{"formula": "elemental silicon", "case": "B–Co defect pair (B_Si–Co_i), charge 0, spin 1, about C3v symmetry, nucleus: Si with 4 Si at 2.36 to 2.41 Å and 1 Co at 2.44 Å, 2.44 Å from the atom with the most spin, mean of 3 alike", "xc": "DD-PBE0 on HSE06 geometries", "remark": "the isotropic part lacks core polarization", "²⁹Si isotropic hf coupling (Axx + Ayy + Azz)/3 [MHz]": -6.11, "anisotropic ²⁹Si hyperfine constant b (A∥ = a + 2b) [MHz]": 1.59}
{"formula": "alpha-quartz SiO2", "sg": "P3221", "case": "Mg on Si's site, charge -1, spin 1/2, about C1 symmetry, nucleus: Si with 4 O at 1.56 to 1.64 Å, 3.65 Å from the atom with the most spin", "xc": "r2SCAN on HSE06 geometries", "remark": "HSE06, which gave the structure, may spread the hole too far; the isotropic part lacks core polarization", "²⁹Si isotropic hf coupling (Axx + Ayy + Azz)/3 [MHz]": 2.96, "anisotropic ²⁹Si hyperfine constant b (A∥ = a + 2b) [MHz]": -0.25}
{"formula": "4H-carborundum", "sg": "P6_3mc", "case": "P–vacancy defect pair (P_C–V_C), 4H polytype, charge 0, spin 1/2, on the hexagonal site of C and the quasi-cubic site of C, about Cs symmetry, nucleus: Si with 4 C at 1.88 to 1.89 Å, 3.11 Å from the atom with the most spin, mean of 2 alike", "xc": "HSE06", "remark": "this charge is never the stable one; the isotropic part lacks core polarization", "²⁹Si isotropic hf coupling (Axx + Ayy + Azz)/3 [MHz]": -9.71, "anisotropic ²⁹Si hyperfine constant b (A∥ = a + 2b) [MHz]": -0.75}
{"formula": "β-trisilicon tetranitride", "sg": "P6_3/m", "case": "N-site vacancy (V_N), charge -2, spin 1/2, on the N site with 3 Si at a mean 1.74 Å, about Cs symmetry, nucleus: Si with 3 N at 1.79 to 1.82 Å and 1 Si at 2.47 Å, 2.47 Å from the atom with the most spin, mean of 2 alike", "xc": "HSE06", "remark": "the isotropic part lacks core polarization", "²⁹Si isotropic hf coupling (Axx + Ayy + Azz)/3 [MHz]": -82.3, "anisotropic ²⁹Si hyperfine constant b (A∥ = a + 2b) [MHz]": -15.8}
{"formula": "sinoite (disilicon dinitride oxide)", "case": "vacancy–H defect pair (V_Si–H_i), charge -2, spin 1/2, about C1 symmetry, nucleus: Si with 1 O at 1.63 Å and 3 N at 1.70 to 1.75 Å, 1.7 Å from the atom with the most spin", "xc": "HSE06", "remark": "the isotropic part lacks core polarization", "²⁹Si isotropic hf coupling (Axx + Ayy + Azz)/3 [MHz]": 23.2, "anisotropic ²⁹Si hyperfine constant b (A∥ = a + 2b) [MHz]": -2.55}
{"formula": "zinc-blende Si0.5Ge0.5", "sg": "F-43m", "case": "vacancy–F defect pair (V_Ge–F_i), an ordered alloy, charge -2, spin 1/2, about Cs symmetry, nucleus: Si with 1 F at 1.62 Å and 3 Si at 2.33 to 2.34 Å, part of the defect, 4.12 Å from the atom with the most spin", "xc": "HSE06", "remark": "the isotropic part lacks core polarization", "²⁹Si isotropic hf coupling (Axx + Ayy + Azz)/3 [MHz]": -0.38, "anisotropic ²⁹Si hyperfine constant b (A∥ = a + 2b) [MHz]": -0.43}